{"compound": "Sc5Ag4In", "space_group": "P4/mmm", "system": "+2.25% biaxial strain in the (001) plane, other dimensions held", "method": "r²SCAN", "average DOS within approximately ±0.2 eV of the Fermi level [states/eV per atom]": 0.749, "E_strain [meV atom⁻¹]": 11.01, "direction-averaged in-plane stress σ_ip (positive for tension) [GPa]": 3.762}
{"compound": "Sc6C", "space_group": "P-31m, trigonal", "method": "LDA", "average DOS within approximately ±0.2 eV of the Fermi level [states/eV per atom]": 1.836}